First-principles data

r²SCAN run on Cu3Te2 (P-421m) finished: nearest-neighbour Cu–Te distance = 2.59 angstrom
r2SCAN+U run on monoclinic TlMnCr2O8 (C2/m, #12) finished: electron occupation of the 6s subshell per thallium atom = 1.9, occupied Tl 6s band center relative to the valence band maximum = -2.34 eV, electron occupation of the 6p subshell per thallium atom = 0.4, occupied Tl 6p band center relative to the valence band maximum = -3.33 eV, electron occupation of the 3d subshell per manganese atom = 4.8, occupied Mn 3d band center relative to the valence band maximum = -3.61 eV
r²SCAN run on tetragonal Mg2CuAg (P4/mmm, #123) finished: ρλ product along the least favorable axis = 9.61 ×10⁻¹⁶ Ω m²
r²SCAN run on hexagonal YRh6Ge4 (P-6m2, #187) finished: electron occupation of the 4p subshell per germanium atom = 2.7, band center ε_4p − E_F of occupied Ge states = -4.12 eV